Simulation summary

amorphous Si3N4 with 4.3 NH2 and 4.3 NH per nm², reaction N-H* + TiBr4 → N-TiBr3* + HBr, 1.16 nm² cell, gas at 10 Pa by transition-state theory on rev-vdW-DF2//r²SCAN+rVV10 (remark: this method missed its lab check on sticking probabilities; includes a surface proton's move; its edge-sharing tetrahedra may be unusually reactive; one patch of a glass that a learned potential made; the adsorbed by-product has given its proton to another atom; the saddle may be that of another motion; the slab has a lower form) → log10 of the net rate per site in s⁻¹ at 150 °C, ignoring competing reactions 1.2, log10 of the net rate per site in s⁻¹ at 250 °C, ignoring competing reactions 3.1, log10 of the net rate per site in s⁻¹ at 350 °C, ignoring competing reactions 2.8, log10 of the net rate per site in s⁻¹ at 450 °C, ignoring competing reactions 2.4
bare Ru(0001), reaction [CH3S]* + Ru(tmm)(CO)3 → [CH3S]Ru(tmm)(CO)2* + CO (Ru(tmm)(CO)3 = tricarbonyl(trimethylenemethane)ruthenium) at a full inhibitor layer of methanethiol (bound by MeSH → CH3S* + ½ H2; 6.3 per nm²), less one molecule per cell,, 1.57 nm² cell, gas at 10 Pa by transition-state theory on r²SCAN+rVV10 (remark: not checked against measurements; a spectator ligand has slipped on or left its metal; from a constrained structure, not a true saddle; the product can fall back, so it assumes a further step that takes 1 s; the separated products may be too high; with estimated vibrations) → log10 of the net rate per site in s⁻¹ at 150 °C, ignoring competing reactions -5.4, log10 of the net rate per site in s⁻¹ at 250 °C, ignoring competing reactions -6.2, log10 of the net rate per site in s⁻¹ at 350 °C, ignoring competing reactions -5.2
amorphous TiO2 with 4.1 OH per nm², carrying the product of O-H* + Ru(PhEt)(Et-chd) → O-Ru(PhEt)(Et-chd·H)*, reaction Ru(PhEt)(Et-chd·H)* + H2 → Ru(Et-chd·H)(H2)* + PhEt (with the co-reactant's H-H bond parted), 1.46 nm² cell, gas at 10 Pa by transition-state theory on r²SCAN+rVV10 (remark: not checked against measurements; a lower path may exist; from a constrained structure, not a true saddle; one patch of a glass that a learned potential made; the precursor's own reaction is doubtful; with estimated vibrations) → log10 of the net rate per site in s⁻¹ at 150 °C, ignoring competing reactions -2.6, log10 of the net rate per site in s⁻¹ at 250 °C, ignoring competing reactions -0.7, log10 of the net rate per site in s⁻¹ at 350 °C, ignoring competing reactions 0.2, log10 of the net rate per site in s⁻¹ at 450 °C, ignoring competing reactions 0.8
Cu (111), bare, reaction [C4H9S]* + Hf(NMe2)4 → NMe2* + [C4H9S]Hf(NMe2)3 (Hf(NMe2)4 = tetrakis(dimethylamido)hafnium) at a full inhibitor layer of butanethiol (bound by BuSH → C4H9S* + ½ H2; 6.1 per nm²), supercell area 1.48 nm², p$_{gas}$ = 10 Pa by transition-state theory on r²SCAN+rVV10 (remark: not checked against measurements; a surface atom is drawn up, over an unknown barrier; an inhibitor lifts off the surface, over an unknown barrier; from a constrained structure, not a true saddle; includes a rearrangement of the surface; the final products' energy is unknown; the top may be a constrained point on the way into the layer; with estimated vibrations) → log10 of the net rate per site in s⁻¹ at 150 °C, ignoring competing reactions -42.2, log10 of the net rate per site in s⁻¹ at 250 °C, ignoring competing reactions -35.2, log10 of the net rate per site in s⁻¹ at 350 °C, ignoring competing reactions -30.4
a-SiO$_{2}$ with an OH site density of 4.1 sites/nm², reaction O-H* + RuCp2 → O-Ru(C5H5)* + CpH (RuCp2 = bis(cyclopentadienyl)ruthenium) at a full inhibitor layer of trimethoxy(propyl)silane (bound by Si(nPr)(OMe)3 + H* → SiC5H13O2* + CH4O; 2.8 per nm²), less one molecule per cell,, supercell area 1.45 nm², p$_{gas}$ = 10 Pa by transition-state theory on optB88-vdW//r²SCAN+rVV10 (remark: not checked against measurements; one patch of a glass that a learned potential made; the slab has a lower form; with estimated vibrations) → log10 of the net rate per site in s⁻¹ at 150 °C, ignoring competing reactions -18.4, log10 of the net rate per site in s⁻¹ at 250 °C, ignoring competing reactions -15.0, log10 of the net rate per site in s⁻¹ at 350 °C, ignoring competing reactions -12.7
AlN(0001) surface terminated by NH$_{2}$ on three quarters of the top Al and by NH$_{3}$ on the remaining quarter, reaction N-H* + MoO2(acac)2 → N-MoO2(acac)* + Hacac (MoO2(acac)2 = bis(acetylacetonato)dioxomolybdenum), supercell area 1.00 nm², p$_{gas}$ = 10 Pa by transition-state theory on rev-vdW-DF2//r²SCAN+rVV10 (remark: this method missed its lab check on sticking probabilities; a higher saddle may lie on the way; an unconfirmed saddle; an upper limit; crowded by its periodic images; from a constrained structure, not a true saddle; other bonds change too; the polar slab has an unscreened field) → log10 of the net rate per site in s⁻¹ at 150 °C, ignoring competing reactions -15.7, log10 of the net rate per site in s⁻¹ at 250 °C, ignoring competing reactions -13.4, log10 of the net rate per site in s⁻¹ at 350 °C, ignoring competing reactions -11.8, log10 of the net rate per site in s⁻¹ at 450 °C, ignoring competing reactions -10.6
a-HfO$_{2}$ with an OH site density of 6.7 sites/nm², reaction Hf(NEtMe)4 → HfC12H32N4(H)* (in which the surface's O-H bond parts, with what it took from the surface in brackets; Hf(NEtMe)4 = tetrakis(ethylmethylamido)hafnium) at a full inhibitor layer of acetylacetone (enol) (bound by Hacac + OH* → C5H7O2* + H2O; 3.3 per nm²), less one molecule per cell,, supercell area 1.19 nm², p$_{gas}$ = 10 Pa by transition-state theory on r²SCAN+rVV10 (remark: not checked against measurements; a product has no bond to the surface, and might desorb; crowded by its periodic images; one patch of a glass that a learned potential made; the product can fall back, so it assumes a further step that takes 1 s; with estimated vibrations) → log10 of the net rate per site in s⁻¹ at 150 °C, ignoring competing reactions -21.5, log10 of the net rate per site in s⁻¹ at 250 °C, ignoring competing reactions -21.3, log10 of the net rate per site in s⁻¹ at 350 °C, ignoring competing reactions -21.1
m-ZrO$_{2}$(-111) hydroxylated with 4.5 bridging OH nm⁻², reaction C6H11O* + H* → C6H12O at a full inhibitor layer of 3-hexyne (bound by hexyne + H* → C6H11*; 3.0 per nm²), surface cell area 1.33 nm² by transition-state theory on ωB97M-V//r²SCAN+rVV10 (remark: r2SCAN+rVV10 missed its lab check on layers' densities and losses; the loss may only thin the layer) → log10 of the net rate per site in s⁻¹ at 150 °C, ignoring competing reactions -10.4, log10 of the net rate per site in s⁻¹ at 250 °C, ignoring competing reactions -4.8, log10 of the net rate per site in s⁻¹ at 350 °C, ignoring competing reactions -0.9, log10 of the net rate per site in s⁻¹ at 450 °C, ignoring competing reactions 1.8
Ge(100)-(2×1):H with one H per dimer atom, reaction Ge-H* + SiH2Cl2 → Ge-SiH2Cl* + HCl, supercell area 1.28 nm², p$_{gas}$ = 10 Pa by transition-state theory on r²SCAN+rVV10 (remark: this method missed its lab check on sticking probabilities; with estimated vibrations) → log10 of the net rate per site in s⁻¹ at 150 °C, ignoring competing reactions -16.0, log10 of the net rate per site in s⁻¹ at 250 °C, ignoring competing reactions -12.8, log10 of the net rate per site in s⁻¹ at 350 °C, ignoring competing reactions -10.6, log10 of the net rate per site in s⁻¹ at 450 °C, ignoring competing reactions -9.0
amorphous Al2O3 with 7.2 OH per nm², reaction [C4H12NSi]* + Mo(CO)6 → [C4H12NSi]Mo(CO)5* + CO at a full inhibitor layer of bis(dimethylamino)dimethylsilane (bound by SiMe2(NMe2)2 + H* → SiC4H12N* + C2H7N; 1.8 per nm²), less one molecule per cell,, 1.11 nm² cell, gas at 10 Pa by transition-state theory on HSE06-D3(BJ)//r²SCAN+rVV10 (remark: not checked against measurements; one patch of a glass that a learned potential made; the slab has a lower form; with estimated vibrations) → log10 of the net rate per site in s⁻¹ at 150 °C, ignoring competing reactions -11.1, log10 of the net rate per site in s⁻¹ at 250 °C, ignoring competing reactions -9.1, log10 of the net rate per site in s⁻¹ at 350 °C, ignoring competing reactions -7.7
W (110), bare, reaction Mo(CO)6 → Mo(CO)5* + CO* at a full inhibitor layer of 2,2,6,6-tetramethyl-3,5-heptanedione (enol) (bound by Hthd → C11H19O2* + ½ H2; 1.3 per nm²), supercell area 1.48 nm², p$_{gas}$ = 10 Pa by transition-state theory on rev-vdW-DF2//r²SCAN+rVV10 (remark: not checked against measurements; from a constrained structure, not a true saddle; its electronic state is in doubt; the rate leaves out the wait in a deeper state, so may be far too fast; the top may be a constrained point on the way into the layer; with estimated vibrations) → log10 of the net rate per site in s⁻¹ at 150 °C, ignoring competing reactions -13.2, log10 of the net rate per site in s⁻¹ at 250 °C, ignoring competing reactions -11.1, log10 of the net rate per site in s⁻¹ at 350 °C, ignoring competing reactions -9.6
a-Ta$_{2}$O$_{5}$ with an OH site density of 4.7 sites/nm², reaction O-H* + MoCl5 → O-MoCl4* + HCl at a full inhibitor layer of ethanol (bound by EtOH + OH* → C2H5O* + H2O; 4.7 per nm²), less one molecule per cell,, supercell area 1.27 nm², p$_{gas}$ = 10 Pa by transition-state theory on HSE06-D3(BJ)//r²SCAN+rVV10 (remark: not checked against measurements; a surface atom is drawn up, over an unknown barrier; from a constrained structure, not a true saddle; one patch of a glass that a learned potential made; the slab has a lower form; the top may be a constrained point on the way into the layer; with estimated vibrations) → log10 of the net rate per site in s⁻¹ at 250 °C, ignoring competing reactions 1.6, log10 of the net rate per site in s⁻¹ at 400 °C, ignoring competing reactions 1.3, log10 of the net rate per site in s⁻¹ at 550 °C, ignoring competing reactions 1.1
bare Co(0001), reaction [C2H3O2]* + Hf(NMe2)4 → NMe2* + [C2H3O2]Hf(NMe2)3* (Hf(NMe2)4 = tetrakis(dimethylamido)hafnium) at a full inhibitor layer of acetic acid (bound by AcOH → C2H3O2* + ½ H2; 6.8 per nm²), 1.47 nm² cell, gas at 10 Pa by transition-state theory on r²SCAN+rVV10 (remark: not checked against measurements; from a constrained structure, not a true saddle; the final products' energy is unknown; with estimated vibrations) → log10 of the net rate per site in s⁻¹ at 150 °C, ignoring competing reactions -35.3, log10 of the net rate per site in s⁻¹ at 250 °C, ignoring competing reactions -29.6, log10 of the net rate per site in s⁻¹ at 350 °C, ignoring competing reactions -25.6
Si(100)-(2×1):H with one H per dimer atom, reaction Ru(cymene)(chd) → Ru(cymene)* + chd (Ru(cymene)(chd) = (1,3-cyclohexadiene)(p-cymene)ruthenium), supercell area 1.18 nm², p$_{gas}$ = 10 Pa by transition-state theory on optB88-vdW//r²SCAN+rVV10 (remark: r2SCAN+rVV10 missed its lab check on sticking probabilities; a lower path may exist; crowded by its periodic images; the adsorbed product is no minimum) → log10 of the net rate per site in s⁻¹ at 150 °C, ignoring competing reactions -6.3, log10 of the net rate per site in s⁻¹ at 250 °C, ignoring competing reactions -5.4, log10 of the net rate per site in s⁻¹ at 350 °C, ignoring competing reactions -4.7, log10 of the net rate per site in s⁻¹ at 450 °C, ignoring competing reactions -4.2
amorphous Si2N2O with 1.7 NH2, 3.4 OH and 3.4 NH per nm², reaction N-H* + MoCl5 → N-MoCl4* + HCl at a full inhibitor layer of (dimethylamino)trimethylsilane (bound by SiMe3(NMe2) + H* → SiC3H9* + C2H7N; 2.5 per nm²), 1.18 nm² cell, gas at 10 Pa by transition-state theory on rev-vdW-DF2//r²SCAN+rVV10 (remark: not checked against measurements; its edge-sharing tetrahedra may be unusually reactive; one patch of a glass that a learned potential made; the slab has a lower form; with estimated vibrations) → log10 of the net rate per site in s⁻¹ at 250 °C, ignoring competing reactions -5.1, log10 of the net rate per site in s⁻¹ at 400 °C, ignoring competing reactions -4.7, log10 of the net rate per site in s⁻¹ at 550 °C, ignoring competing reactions -4.4
bare TiN(100), reaction W(CO)6 → W(CO)5* + CO* at a full inhibitor layer of butanethiol (bound by BuSH → C4H9S* + ½ H2; 5.6 per nm²), less one molecule per cell,, 1.78 nm² cell, gas at 10 Pa by transition-state theory on r²SCAN+rVV10 (remark: not checked against measurements; a structure isn't fully relaxed; an unconfirmed saddle; other bonds change too; the product can fall back, so it assumes a further step that takes 1 s; the reference layer relaxed to a lower form; with estimated vibrations) → log10 of the net rate per site in s⁻¹ at 150 °C, ignoring competing reactions -30.4, log10 of the net rate per site in s⁻¹ at 250 °C, ignoring competing reactions -25.1, log10 of the net rate per site in s⁻¹ at 350 °C, ignoring competing reactions -23.0
clean C54-TiSi$_{2}$(001), reaction MoO2Cl2 → MoO2Cl* + Cl* at a full inhibitor layer of acetic acid (bound by AcOH → C2H3O2* + H*; 3.2 per nm²), less one molecule per cell,, supercell area 1.57 nm², p$_{gas}$ = 10 Pa by transition-state theory on rev-vdW-DF2//r²SCAN+rVV10 (remark: not checked against measurements; its electronic state is in doubt; the product can fall back, so it assumes a further step that takes 1 s; the slab has a lower form; with estimated vibrations) → log10 of the net rate per site in s⁻¹ at 250 °C, ignoring competing reactions 3.2, log10 of the net rate per site in s⁻¹ at 400 °C, ignoring competing reactions 2.5, log10 of the net rate per site in s⁻¹ at 550 °C, ignoring competing reactions 2.0
native copper oxide modeled as Cu$_{2}$O(100) with 5.6 bridging OH nm⁻², reaction O-H* + Hf(NMe2)4 → O-Hf(NMe2)3* + HNMe2 (Hf(NMe2)4 = tetrakis(dimethylamido)hafnium) at a full inhibitor layer of 3-hexyne (bound by hexyne + H* → C6H11*; 2.8 per nm²), less one molecule per cell,, supercell area 1.43 nm², p$_{gas}$ = 10 Pa by transition-state theory on HSE06-D3(BJ)//r²SCAN+rVV10 (remark: not checked against measurements; with estimated vibrations) → log10 of the net rate per site in s⁻¹ at 150 °C, ignoring competing reactions -4.7, log10 of the net rate per site in s⁻¹ at 250 °C, ignoring competing reactions -5.0, log10 of the net rate per site in s⁻¹ at 350 °C, ignoring competing reactions -5.3
bare Mo(110), reaction Ru(tmm)(CO)3 → C7H5O3Ru* + H* (by C-H scission; Ru(tmm)(CO)3 = tricarbonyl(trimethylenemethane)ruthenium) at a full inhibitor layer of butylphosphonic acid (bound by BuPO3H2 → PC4H10O3* + ½ H2; 5.9 per nm²), less one molecule per cell,, 1.54 nm² cell, gas at 10 Pa by transition-state theory on r²SCAN+rVV10 (remark: not checked against measurements; from a constrained structure, not a true saddle; the final products' energy is unknown; the inhibitors move aside, over an unknown barrier; the reference layer relaxed to a lower form; with estimated vibrations) → log10 of the net rate per site in s⁻¹ at 150 °C, ignoring competing reactions -62.8, log10 of the net rate per site in s⁻¹ at 250 °C, ignoring competing reactions -51.4, log10 of the net rate per site in s⁻¹ at 350 °C, ignoring competing reactions -43.6
wurtzite CoO(0001) with 5.7 bridging OH per nm² (a model of cobalt's native oxide), reaction O-H* + HfCp(OMe)3 → O-Hf(OMe)3* + CpH (HfCp(OMe)3 = (cyclopentadienyl)trimethoxohafnium), 1.40 nm² cell, gas at 10 Pa by transition-state theory on HSE06-D3(BJ)//r²SCAN+rVV10 (remark: r2SCAN+rVV10 missed its lab check on sticking probabilities; includes a rearrangement of the surface; other bonds change too; with estimated vibrations) → log10 of the net rate per site in s⁻¹ at 150 °C, ignoring competing reactions 4.1, log10 of the net rate per site in s⁻¹ at 250 °C, ignoring competing reactions 4.1, log10 of the net rate per site in s⁻¹ at 350 °C, ignoring competing reactions 4.1, log10 of the net rate per site in s⁻¹ at 450 °C, ignoring competing reactions 4.0
GaN(0001) surface terminated by OH on three quarters of the top Ga and by H$_{2}$O on the remaining quarter, reaction SiMe3(NMe2) → SiC5H15N(H)* (in which the surface's O-H bond parts, with what it took from the surface in brackets; SiMe3(NMe2) = (dimethylamino)trimethylsilane), supercell area 1.05 nm², p$_{gas}$ = 10 Pa by transition-state theory on optB88-vdW//r²SCAN+rVV10 (remark: r2SCAN+rVV10 missed its lab check on sticking probabilities; no saddle was found; the polar slab has an unscreened field; the product can fall back, so it assumes a further step that takes 1 s; the slab has a lower form) → log10 of the net rate per site in s⁻¹ at 150 °C, ignoring competing reactions -4.0, log10 of the net rate per site in s⁻¹ at 250 °C, ignoring competing reactions -6.0, log10 of the net rate per site in s⁻¹ at 350 °C, ignoring competing reactions -7.3, log10 of the net rate per site in s⁻¹ at 450 °C, ignoring competing reactions -8.3